DFT results

MACE-MPA-0+D3(BJ) (machine-learned potential) run on trigonal ordered AlIn0.5Ga0.5O3 (P-3m1), V_O^0 defect (next to 3 Al), 30-atom cell, from the pure elements finished: defect formation energy = 6.90 eV
PBE run on tetragonal AuF4K (I4/mcm), V_K^0 defect, 24-atom cell, from the pure elements finished: defect formation energy = 6.39 eV
PET-OMat-S (machine-learned potential) run on epsilon-NTi2 (P4_2/mnm), H_i^0 defect, 24-atom cell, Ti-rich finished: defect formation energy = -0.22 eV
PBEsol run on Li2RhGa (I-4m2), neutral Rh-on-Ga antisite, under -3% of biaxial strain in the (001) plane, 32-atom cell, from the pure elements (remark: doubtful) finished: defect formation energy = 1.81 eV
PBE run on GaP, Ga_P^0 defect, 32-atom cell, P-rich (remark: doubtful: it includes the strain energy of another functional's geometry) finished: defect formation energy = 3.79 eV
PBE run on monoclinic Al5Zn2 (C2/m), Zn_Al^0 defect (next to 10 Al and 2 Zn), 35-atom cell, Zn-rich finished: defect formation energy = 0.11 eV
PBE run on CrSiTe3, Cr_Si^0 defect in a sheet, 30-atom cell, from the pure elements (remark: doubtful: it includes the strain energy of another functional's geometry) finished: defect formation energy = 1.21 eV
TPSS run on monoclinic ordered Ge0.5Si2.5N4 (Pm), V_N^0 defect (site 5 of 8), 28-atom cell, from the pure elements (remark: doubtful: it includes the strain energy of another functional's geometry) finished: defect formation energy = 4.14 eV
vdW-DF-cx run on trigonal Cd2HgS2Se (P3m1), Hg_Se^0 defect, under +1.6% of biaxial strain in the (0001) plane (on the ordered crystal's own axes), 24-atom cell, from the pure elements finished: defect formation energy = 2.80 eV
TPSS run on Al4PAs2Sb (P3m1), neutral As vacancy (site 1 of 2), 32-atom cell, from the pure elements (remark: doubtful: it includes the strain energy of another functional's geometry) finished: defect formation energy = 3.52 eV
PBEsol run on orthorhombic PtSi, V_Pt^0 defect, 32-atom cell, Pt-rich finished: defect formation energy = 1.85 eV
PBE run on Pt2S3Se3Sn, V_Se^0 defect (site 3 of 3) in a sheet, 27-atom cell, from the pure elements (remark: doubtful: it includes the strain energy of another functional's geometry) finished: defect formation energy = 1.84 eV
PBEsol run on trigonal N3Ti2Zr (P-3m1), Zr_Ti^0 defect, 24-atom cell, from the pure elements (remark: doubtful: it includes the strain energy of another functional's geometry) finished: defect formation energy = 0.04 eV
r²SCAN run on Sn9Si3O16 (C222), neutral O vacancy (site 5 of 6), 28-atom cell, from the pure elements finished: defect formation energy = 3.78 eV
MACE-MPA-0 (machine-learned potential) run on monoclinic S8Sn3Zr (C2/m), H_i^0 defect, 24-atom cell, from the pure elements (remark: doubtful: it includes the strain energy of another functional's geometry) finished: defect formation energy = 0.15 eV
PBEsol run on rhombohedral ordered InP0.5As0.5 (R3m), In_P^0 defect, under +3% of biaxial strain in the (0001) plane ({111} on the underlying cubic axes), 28-atom cell, from the pure elements (remark: doubtful: it includes the strain energy of another functional's geometry) finished: defect formation energy = 1.57 eV
PET-OMat-S (machine-learned potential) run on hexagonal AlTi3 (P6_3/mmc), H_i^0 defect, 24-atom cell, Al-rich finished: defect formation energy = -0.69 eV
PET-MAD-S 1.6+D3(BJ) (machine-learned potential) run on triclinic Al2As3Ga4P3 (P1), P_Ga^0 defect (site 2 of 4), 36-atom cell, from the pure elements finished: defect formation energy = 2.62 eV
r2SCAN+SOC run on tetragonal O6Pb2SnTi (P4mm), Pb_Sn^0 defect, 40-atom cell, from the pure elements (remark: doubtful: it includes the strain energy of another functional's geometry) finished: defect formation energy = 3.22 eV
LDA run on MoWSe4 (P-6m2), neutral W vacancy, 24-atom cell, from the pure elements (remark: doubtful: it includes the strain energy of another functional's geometry) finished: defect formation energy = 4.98 eV
MACE-MPA-0 (machine-learned potential) run on hexagonal NbS4W (P-6m2), W_Nb^0 defect, 24-atom cell, from the pure elements (remark: doubtful: it includes the strain energy of another functional's geometry) finished: defect formation energy = 0.32 eV
PET-OMat-S (machine-learned potential) run on tetragonal SbTeTh (P4/nmm), V_Sb^0 defect, 24-atom cell, from the pure elements finished: defect formation energy = 1.39 eV
PBE+D3(BJ) run on monoclinic Bi2InSbTe6 (Cm), V_Te^0 defect (site 1 of 6), 30-atom cell, from the pure elements finished: defect formation energy = 1.53 eV
PBE run on W4Ge3Si5 (Pm), neutral Si vacancy (site 5 of 5), 24-atom cell, from the pure elements (remark: doubtful: it includes the strain energy of another functional's geometry) finished: defect formation energy = 2.03 eV